DFT results

Compound & Space group & System & Method & Remark & Result & experimental value \\
\hline
HfZrSnS6 & R3 & pressure: 1 GPa & HSE06+D3(BJ) & - & calculated E_gap 1.0 eV & - \\
Sr2Al3GaS4Se4 & Pm & - & PBEsol & - & cell volume per atom 25 Å³/atom & - \\
BaMn2Bi2O & P4/mmm & - & r²SCAN & - & cell volume per atom 24 Å³/atom & - \\
Ag2CdGeTe4 & I-42m & - & PET-OMAD-S+D3(BJ) (machine-learned potential) & - & cell volume per atom 30 Å³/atom & - \\
MnOsSi4 & P4/mmm & - & HSE06 & - & softest optical mode frequency at q = 0 (negative if unstable) 97.45 cm^-1 & - \\
coloradoite (HgTe) & - & - & revPBE0 & - & calculated E_gap 0.7 eV & band gap = 0.0 eV (zincblende, 298 K, zero-gap, direct) \\
Mg2SeTe & P4/mmm & sheared by +1.12% between the [100] and [001] axes & DD-PBE0 & - & calculated direct band gap 1.601 eV & - \\
Pt3Pd6Tl2Cd & C2/m & - & HSE12s & - & calculated E_gap 0.0 eV & - \\
ZrTi2N3 & R32 & - & PBEsol & - & softest optical mode frequency at q = 0 (negative if unstable) 173.9 cm^-1; 300 K lattice-scattering resistivity in the basal plane 28.75 μΩ·cm; ρ_ph(300 K) along c 11.04 μΩ·cm; λ 0.363; conduction-electron mean free path at 300 K 7.688 nm & - \\
TiZr2 & I4/mmm & same cell size and shape as HfZr2 & LDA & - & mean density of states in a window of roughly ±0.2 eV centred on E_F 1.921 states/eV per atom; average Fermi velocity 2.460 10⁵ m/s & - \\
ScNiAl & P-62m & - & HSE12s & - & calculated E_gap 0.0 eV & - \\
BaSrCa2Sb2O & I4mm & (001) plane strained biaxially by -1.2% & HSE06 & - & softest optical mode frequency at q = 0 (negative if unstable) 65.28 cm^-1 & - \\
Na4BrCl3 & Amm2 & - & r²SCAN & - & mass per unit volume 1.811 g/cc; average nearest-neighbor distance ⟨d_NN⟩ 2.687 Å; average distance between Br and its 4 nearest neighbours 2.810 Å; average distance between Cl and its 4 nearest neighbours 2.685 Å & - \\
Zr3Cu2AuAl3 & P-62m & - & PET-MAD-S 1.6 (machine-learned potential) & - & isotropic shear modulus μ (Hill approximation) 63.45 GPa; Hill Young's modulus E_H 163.1 GPa; elastic stiffness constant C11 197.5 GPa; elastic stiffness constant C12 84.63 GPa; elastic stiffness constant C13 97.55 GPa; elastic stiffness constant C33 184.2 GPa & - \\
BeZn3Se3Te & P3m1 & - & DD-RSH-CAM & - & calculated E_gap 2.2 eV & - \\
LaCu2BiO2Se2 & P4mm & (100) plane strained biaxially by +1.5% & HSE06 & without LO-TO splitting & highest Γ-point phonon frequency 437 cm^-1 & - \\